{"formula": "CHfN₃Nb₃", "sg": "No. 38", "xc": "r²SCAN+SOC", "N(E) within ~0.2 eV of E_F [states/eV per atom]": 0.284}
{"formula": "B33 HfPt", "sg": "No. 63", "xc": "HISS", "N(E) within ~0.2 eV of E_F [states/eV per atom]": 0.398, "Fermi velocity averaged over the Fermi surface [10⁵ m/s]": 4.933}
{"formula": "Sb₂Sc₃Se", "sg": "No. 164", "case": "using the Y₃Sb₂Se cell parameters", "xc": "HSE", "remark": "doubtful: the k-mesh, or the interpolation on it, may be too coarse", "N(E) within ~0.2 eV of E_F [states/eV per atom]": 0.407}
{"formula": "ScAgO", "sg": "P4/nmm", "case": "on the lattice of LuAgO", "xc": "PBEsol+SOC", "N(E) within ~0.2 eV of E_F [states/eV per atom]": 0.304}
{"formula": "TaMoAs2", "sg": "Imm2", "xc": "r²SCAN", "N(E) within ~0.2 eV of E_F [states/eV per atom]": 0.333, "Fermi velocity averaged over the Fermi surface [10⁵ m/s]": 4.925, "isotropic shear modulus μ (Hill approximation) [GPa]": 105.8, "E_Hill [GPa]": 268.2, "Poisson's ratio ν_H in the Hill approximation": 0.267, "speed of sound (longitudinal, polycrystalline) [km/s]": 5.620}
{"formula": "C₃Ge₂Sn₅", "sg": "No. 119", "xc": "MGGAC", "N(E) within ~0.2 eV of E_F [states/eV per atom]": 0.079}
{"formula": "Hf4AlB2Te", "sg": "P-6m2", "case": "on the lattice of Hf4AlC2Te", "xc": "AM05", "N(E) within ~0.2 eV of E_F [states/eV per atom]": 0.556}
{"formula": "CNNbW", "sg": "No. 51", "xc": "GGA-PBEsol", "N(E) within ~0.2 eV of E_F [states/eV per atom]": 0.244}
{"formula": "GeSn", "sg": "No. 51", "case": "under 6 GPa", "xc": "LAK", "N(E) within ~0.2 eV of E_F [states/eV per atom]": 0.025}
{"formula": "P₃Ta₂", "sg": "No. 187", "xc": "HSE", "N(E) within ~0.2 eV of E_F [states/eV per atom]": 0.489}
{"formula": "Al₃BaSi", "sg": "No. 107", "case": "using the BaGa₃Si cell parameters", "xc": "SCAN", "N(E) within ~0.2 eV of E_F [states/eV per atom]": 0.248}
{"formula": "Al₃Mn₂Ru", "sg": "No. 123", "xc": "PBEsol+SOC", "N(E) within ~0.2 eV of E_F [states/eV per atom]": 0.745, "max. atomic spin moment m_s [μB]": 2.056, "maximum absolute local orbital moment [μB]": 0.044}
{"formula": "GaMoRh₆", "sg": "No. 123", "xc": "r²SCAN+SOC", "N(E) within ~0.2 eV of E_F [states/eV per atom]": 0.606}
{"formula": "MoW₃", "sg": "No. 225", "xc": "DFT-LDA", "remark": "doubtful", "N(E) within ~0.2 eV of E_F [states/eV per atom]": 0.503}
{"formula": "S₂TaTe₂W", "sg": "No. 156", "xc": "vdW-DF-cx+SOC", "N(E) within ~0.2 eV of E_F [states/eV per atom]": 0.493}
{"formula": "BNiPt₂Y", "sg": "No. 123", "xc": "GGA-PBEsol", "N(E) within ~0.2 eV of E_F [states/eV per atom]": 0.640}
{"formula": "Ag₂BaCdZn", "sg": "No. 22", "xc": "WC", "N(E) within ~0.2 eV of E_F [states/eV per atom]": 0.493}
{"formula": "LaRuIrGa2", "sg": "I-4m2", "xc": "PBEsol+SOC", "N(E) within ~0.2 eV of E_F [states/eV per atom]": 0.419}
{"formula": "PtRh₃", "sg": "No. 139", "xc": "r²SCAN", "N(E) within ~0.2 eV of E_F [states/eV per atom]": 1.431, "Fermi velocity averaged over the Fermi surface [10⁵ m/s]": 4.196, "directionally averaged bare plasma frequency [eV]": 8.917, "in-plane Drude plasma frequency [eV]": 9.083, "unscreened plasma frequency along c [eV]": 8.577, "ρ × λ (directional average) [10⁻¹⁶ Ω m²]": 3.658}
{"formula": "AgMoTaW", "sg": "No. 35", "xc": "GGA-PBEsol", "N(E) within ~0.2 eV of E_F [states/eV per atom]": 0.777, "Fermi velocity averaged over the Fermi surface [10⁵ m/s]": 4.594, "isotropic shear modulus μ (Hill approximation) [GPa]": 53.54, "E_Hill [GPa]": 148.7, "directionally averaged bare plasma frequency [eV]": 6.068, "ρ × λ (directional average) [10⁻¹⁶ Ω m²]": 7.911}
{"formula": "D0a NbNi₃", "case": "uniaxial [010] strain of -2%", "xc": "v2-sregTM", "N(E) within ~0.2 eV of E_F [states/eV per atom]": 0.633}
{"formula": "NbVW", "sg": "P-3m1", "case": "+3.6% shear strain between [0001] and [1-100]", "xc": "HSE", "N(E) within ~0.2 eV of E_F [states/eV per atom]": 0.813, "strain energy per atom [meV per atom]": 2.003, "shear stress [GPa]": 1.464}
{"formula": "C₂Sc₂W", "sg": "No. 15", "xc": "HSE", "N(E) within ~0.2 eV of E_F [states/eV per atom]": 0.319}
{"formula": "CoPPd", "sg": "No. 129", "xc": "mBEEF", "N(E) within ~0.2 eV of E_F [states/eV per atom]": 0.255}
{"formula": "AgHfInSn", "sg": "No. 47", "xc": "OFR2", "N(E) within ~0.2 eV of E_F [states/eV per atom]": 0.395, "Fermi velocity averaged over the Fermi surface [10⁵ m/s]": 6.545}
{"formula": "PtSbSe", "sg": "No. 31", "xc": "LAK", "N(E) within ~0.2 eV of E_F [states/eV per atom]": 0.480}
{"formula": "GeW₃", "sg": "No. 123", "case": "using the V₃Ge cell parameters", "xc": "GGA-PBEsol", "N(E) within ~0.2 eV of E_F [states/eV per atom]": 0.657, "Fermi velocity averaged over the Fermi surface [10⁵ m/s]": 5.467, "directionally averaged bare plasma frequency [eV]": 7.381, "in-plane Drude plasma frequency [eV]": 7.306, "unscreened plasma frequency along c [eV]": 7.529, "ρ × λ (directional average) [10⁻¹⁶ Ω m²]": 6.104}
{"formula": "AlInNi₂Pt₂Ti₂", "sg": "No. 115", "case": "uniaxial [001] strain of +0.5%", "xc": "OFR2", "N(E) within ~0.2 eV of E_F [states/eV per atom]": 0.791}
{"formula": "Au₂Si₅Sr₂Zn", "sg": "No. 38", "case": "uniaxial [100] strain of +1%", "xc": "LDA (VWN)", "N(E) within ~0.2 eV of E_F [states/eV per atom]": 0.370}
{"formula": "AgInSnTi", "sg": "No. 47", "case": "using the ZrAgInSn cell parameters", "xc": "r²SCAN", "N(E) within ~0.2 eV of E_F [states/eV per atom]": 0.504, "Fermi velocity averaged over the Fermi surface [10⁵ m/s]": 4.522, "directionally averaged bare plasma frequency [eV]": 4.346, "ρ × λ (directional average) [10⁻¹⁶ Ω m²]": 15.75}
{"formula": "AuZn₂Zr₃", "sg": "No. 123", "xc": "HISS", "N(E) within ~0.2 eV of E_F [states/eV per atom]": 0.469}
{"formula": "Ag₂SeTe₂", "sg": "No. 12", "case": "+3.6% shear deformation between [100] and [010]", "xc": "r²SCAN", "N(E) within ~0.2 eV of E_F [states/eV per atom]": 0.534, "strain energy per atom [meV per atom]": 0.432, "shear stress [GPa]": 0.165}